Calculated properties

interstitial Ru in amorphous SiOCN containing 11% H (q = +1, E_F = E_g/2 above the VBM, average of the lowest-energy sites of all cells) was studied in HSE06 on r²SCAN geometries (remark: not checked against measurements; the glass is a bond-switching model), where its solution energy (against a free Ru atom) equals -1.73 eV.
Within HSE06 on r²SCAN geometries, the metal atom (of those within 4 Å) whose 1s level changes most at interstitial H (charge +1) in underdense amorphous InGaZnO₄ of density 4.75 g/cm³ (remark: such values missed their lab check; a learned potential made the glass; some sites aren't minima in HSE06; some sites include a lasting rearrangement of the glass) is found to have a size of the quadrupole coupling C_Q of ⁶⁷Zn (mean over 11 sites where that is Zn) of 35.9 MHz, a size of the quadrupole coupling C_Q of ⁶⁷Zn (lowest of 11 sites where that is Zn) of 9.7 MHz, a size of the quadrupole coupling C_Q of ⁶⁷Zn (highest of 11 sites where that is Zn) of 56.6 MHz, a scatter (1σ) of the size of the quadrupole coupling C_Q of ⁶⁷Zn (over 11 sites where that is Zn) of 17.3 MHz, a size of the quadrupole coupling C_Q of ⁶⁷Zn (mean over the 4 sites where it's bonded to 3 O) of 51.8 MHz and a size of the quadrupole coupling C_Q of ⁶⁷Zn (mean over the 7 sites where it's bonded to 4 O) of 26.9 MHz.
an isolated slab with 7 metal-atom layers built from bulk non-polar Pbcn ZrO₂ in the (011) orientation (indices based on a 5.0 × 5.6 × 5.2 Å unit cell, bare surfaces) was studied in r²SCAN+rVV10 (remark: not checked against measurements; the Pbcn crystal isn't quite a minimum; the film left that phase as it relaxed, and what it became depends on the search), where its excess stress per face along the cell's 5.03 Å edge (positive if tensile) equals -4.22 N/m, its excess stress per face perpendicular to the cell's 5.03 Å edge (positive if tensile) equals -1.00 N/m and its magnitude of the shear excess stress per face along the cell's 5.03 Å edge equals 0.28 N/m.
RuF₅(a) + BH₂(a) → RuF₄(a) + BH₂F(a) on a Ru(0001) surface was studied in harmonic transition-state theory on RPBE//rev-vdW-DF2 (remark: further bonds break past the saddle), where its log10 of the forward rate constant in s⁻¹ (200 °C, per site at unit coverages) equals 7.6, its log10 of the forward rate constant in s⁻¹ (300 °C, per site at unit coverages) equals 8.5 and its log10 of the forward rate constant in s⁻¹ (400 °C, per site at unit coverages) equals 9.1.